SrAg6Zn2 [P4/mmm] by r2SCAN → elastic constant (C11) 94.3 GPa, elastic constant (C12) 48.5 GPa, elastic constant (C13) 69.6 GPa, elastic constant (C33) 101 GPa, elastic constant (C44) 41.3 GPa, elastic constant (C66) 23.3 GPa
MgO6TeW [No. 146] by r2SCAN + SOC → r2SCAN gap with the coupling 3.45 eV
CeAgBr6 [P-1] by r2SCAN+rVV10 → electron mass (at 4° from [01−1]) 0.44 m_e, electron mass (at 4° from [111]) 9.6 m_e, electron mass (at 16° from [1−10]) 36 m_e
AgAuGe2La2 [No. 156] by r2SCAN → formation energy -0.8 eV per atom
Co5PtTe12 [C2/m] by r2SCAN+rVV10 → volume 24 Å³ per atom
silver orthoborate [No. 194] by r2SCAN+rVV10 → plasma frequency 0.93 eV, rms Fermi velocity 2.12 ×10⁵ m/s, resistivity times mean free path 193 ×10⁻¹⁶ Ω m², lowest plasma frequency 0.84 eV, highest plasma frequency 0.97 eV, resistivity times mean free path along best axis 161 ×10⁻¹⁶ Ω m²
GaH6Li3 [No. 14] by r2SCAN → nearest neighbours (Ga–H) 1.73 Å, nearest neighbours (Li–H) 1.88 Å
NiZr2 [No. 12] by r2SCAN → width of hyperbolic range 0.00 eV, mean interband ε2 from 800 to 2500 nm 45
Au2Zn2Al [Pmmn] by r2SCAN → resistivity times mean free path along worst axis 15.1 ×10⁻¹⁶ Ω m²
Ca3Ni2Si4 [No. 12] by r2SCAN → field gradient Vzz (Ni) -2.94 ×10²¹ V/m², field gradient's asymmetry (Ni) 0.45, quadrupole coupling size (Ni) 11.5 MHz, highest NQR line (Ni) 5.95 MHz
Y3Au2In3 [P-62m] by r2SCAN → volume 24 Å³ per atom
Fe8InTa3 [No. 156] by r2SCAN → electrons per atom (filled shells, Ta 5d) 4.1, band centre from the Fermi level (filled shells, Ta 5d) -2.66 eV, electrons per atom (filled shells, Fe 3d) 6.8, band centre from the Fermi level (filled shells, Fe 3d) -2.61 eV, electrons per atom (filled shells, In 5s) 1.2, band centre from the Fermi level (filled shells, In 5s) -6.98 eV